Simulation summary

PBEsol on r2SCAN+rVV10 geometries predicts that the Mg_Ti–V_O pair at a (100)-oriented 180° domain wall of tetragonal PbTiO3 (coherently strained to SrTiO3 in the ab plane, complex in the 0 charge state occupying (0.5, 0.5, 0.5) and (0.5, 0, 0.5) of the nonpolar parent structure, one every 65 Å² of wall, wall moves with no bowing or kinks allowed) (remark: not checked against measurements) has a domain-wall step barrier through the defect, easier direction of 0.123 eV, a domain-wall step barrier through the defect, harder direction of 0.124 eV, a maximum cumulative energy rise as the domain wall passes the defect, easier direction of 0.755 eV, an overall migration barrier of the domain wall past the defect in the harder direction of 0.756 eV and a total barrier to moving the same area of domain wall with no defect present of 0.317 eV.
r2SCAN+rVV10 predicts that Gd_Al at the 180° domain wall parallel to (11-20) in hexagonal wurtzite AlN (armchair inversion domain boundary, defect charge state 0, one defect per 107 Å² of wall area, wall kept planar as it moves) (remark: not checked against measurements) has a domain-wall step barrier through the defect, easier direction of 1.852 eV, a domain-wall step barrier through the defect, harder direction of 1.852 eV, a maximum cumulative energy rise as the domain wall passes the defect, easier direction of 2.192 eV, an overall migration barrier of the domain wall past the defect in the harder direction of 2.192 eV and a total barrier to moving the same area of domain wall with no defect present of 2.042 eV.
PBEsol on r2SCAN+rVV10 geometries predicts that Li-site Nb at the (11-20) 180° domain boundary in R3c LiTaO3 (wall of Y type, charge +4, defect at (0.25, 0.25, 0.25) in the non-polar parent phase's rhombohedral cell, coverage of one defect per 81 Å² of wall) (remark: not checked against measurements; the periodic cell distorts the wall's potential step; uncorrected for its images' field, which can attract the wall) has a domain-wall step barrier through the defect, easier direction of 0.988 eV, a domain-wall step barrier through the defect, harder direction of 1.007 eV, a maximum cumulative energy rise as the domain wall passes the defect, easier direction of 1.008 eV and an overall migration barrier of the domain wall past the defect in the harder direction of 1.044 eV.
LDA on r2SCAN+rVV10 geometries gives N substituting for O at the 180° domain wall on (010) in ferroelectric orthorhombic (Pca2_1) Hf0.5Zr0.5O2 (X2^- mode changes sign across the DW, polar layers unshifted (locally Pbca), [001] layered cation ordering, q = -1, O_4c site at (0.25, 0.25, 0.25) in the nonpolar reference cell, 1 defect/53 Å² of DW, DW motion by O shifts across the cation plane) (remark: not checked against measurements; uncorrected for its images' field, which can attract the wall) a domain-wall step barrier through the defect, easier direction of 0.780 eV, a domain-wall step barrier through the defect, harder direction of 0.795 eV, a maximum cumulative energy rise as the domain wall passes the defect, easier direction of 0.857 eV and an overall migration barrier of the domain wall past the defect in the harder direction of 0.869 eV.
r2SCAN+rVV10 predicts that Nb-site W at the (11-20) 180° domain boundary in R3c LiNbO3 (wall of Y type, charge +1, defect at (0.5, 0.5, 0.5) in the non-polar parent phase's rhombohedral cell, coverage of one defect per 82 Å² of wall) (remark: not checked against measurements; uncorrected for its images' field, which can attract the wall) has a domain-wall step barrier through the defect, easier direction of 0.207 eV, a domain-wall step barrier through the defect, harder direction of 0.207 eV, a maximum cumulative energy rise as the domain wall passes the defect, easier direction of 0.286 eV and an overall migration barrier of the domain wall past the defect in the harder direction of 0.286 eV.
HSE06 on r2SCAN+rVV10 geometries predicts that Ti in place of Hf at the 180° domain wall on (100) in polar orthorhombic (Pca21) HfO2 (with the tetragonal pattern kept and the polar layers in register, charge 0, defect at (0, 0, 0) of the non-polar parent's cell, one defect per 51 Å² of wall, wall moving with oxygen staying in its cation tetrahedron) (remark: not checked against measurements; the fixed cell favours places midway through a step; depends on the cell's width) has a domain-wall step barrier through the defect, easier direction of 0.276 eV, a domain-wall step barrier through the defect, harder direction of 0.277 eV, a maximum cumulative energy rise as the domain wall passes the defect, easier direction of 0.444 eV and an overall migration barrier of the domain wall past the defect in the harder direction of 0.447 eV.
r2SCAN on r2SCAN+rVV10 geometries gives Y_Al at the 180° domain wall parallel to (10-10) in hexagonal wurtzite AlN (IDB*-type zigzag wall, +4% biaxial c-plane strain, defect charge 0, wall area per defect 94 Å², migration under a flat-wall constraint) (remark: not checked against measurements) a domain-wall step barrier through the defect, easier direction of 2.019 eV, a domain-wall step barrier through the defect, harder direction of 2.237 eV, a maximum cumulative energy rise as the domain wall passes the defect, easier direction of 2.228 eV, an overall migration barrier of the domain wall past the defect in the harder direction of 2.237 eV and a total barrier to moving the same area of domain wall with no defect present of 2.039 eV.
r2SCAN+rVV10 gives N substituting for O at the 180° domain wall on (100) in ferroelectric orthorhombic (Pca2_1) ZrO2 (with the tetragonal pattern reversed and the polar layers in register, charge -1, defect at (0.25, 0.25, 0.25) of the non-polar parent's cell, 4-fold O site, one defect per 51 Å² of wall, wall moving with oxygen crossing the cation plane) (remark: not checked against measurements; uncorrected for its images' field, which can attract the wall) a domain-wall step barrier through the defect, easier direction of 0.039 eV, a domain-wall step barrier through the defect, harder direction of 0.174 eV, a maximum cumulative energy rise as the domain wall passes the defect, easier direction of 0.236 eV and an overall migration barrier of the domain wall past the defect in the harder direction of 0.239 eV.
r2SCAN on r2SCAN+rVV10 geometries gives Hf in place of Al at the 180° domain wall on (21-30) in wurtzite AlN (an IDB* with a kink every 2½ cells, whose step moves those kinks, charge +1, one defect per 82 Å² of wall) (remark: not checked against measurements; uncorrected for its images' field, which can attract the wall) a domain-wall step barrier through the defect, easier direction of 0.759 eV, a domain-wall step barrier through the defect, harder direction of 0.768 eV, a maximum cumulative energy rise as the domain wall passes the defect, easier direction of 1.078 eV and an overall migration barrier of the domain wall past the defect in the harder direction of 1.083 eV.
HSE06 on r2SCAN+rVV10 geometries predicts that V_O at the 180° (010) domain wall in orthorhombic Pca2_1 HfO2 (same tetragonal distortion in both domains, no polar-layer offset, q = +1, defect at nonpolar parent coordinates (0.25, 0.75, 0.25), 3-coordinate O site, 53 Å² of DW per defect, DW motion without O leaving its cation tetrahedron) (remark: not checked against measurements; a lower form on the path isn't counted; uncorrected for its images' field, which can attract the wall) has a domain-wall step barrier through the defect, easier direction of 0.025 eV, a domain-wall step barrier through the defect, harder direction of 0.027 eV, a maximum cumulative energy rise as the domain wall passes the defect, easier direction of 0.327 eV and an overall migration barrier of the domain wall past the defect in the harder direction of 0.336 eV.
LDA on r2SCAN+rVV10 geometries predicts that Ca in place of Al at the 180° domain wall on (10-10) in wurtzite AlN (the zigzag inversion boundary IDB*, charge -1, one defect per 185 Å² of wall, wall moving held flat) (remark: not checked against measurements; uncorrected for its images' field, which can attract the wall) has a domain-wall step barrier through the defect, easier direction of 5.564 eV, a domain-wall step barrier through the defect, harder direction of 5.891 eV, a maximum cumulative energy rise as the domain wall passes the defect, easier direction of 5.954 eV and an overall migration barrier of the domain wall past the defect in the harder direction of 5.954 eV.
PBEsol on r2SCAN+rVV10 geometries predicts that N substituting for O at the 180° domain wall on (010) in ferroelectric orthorhombic (Pca2_1) HfO2 (same tetragonal distortion in both domains, no polar-layer offset, q = -1, defect at nonpolar parent coordinates (0.25, 0.25, 0.25), 4-coordinate O site, 53 Å² of DW per defect, DW motion without O leaving its cation tetrahedron) (remark: not checked against measurements; uncorrected for its images' field, which can attract the wall) has a domain-wall step barrier through the defect, easier direction of 0.208 eV, a domain-wall step barrier through the defect, harder direction of 0.427 eV, a maximum cumulative energy rise as the domain wall passes the defect, easier direction of 0.438 eV and an overall migration barrier of the domain wall past the defect in the harder direction of 0.443 eV.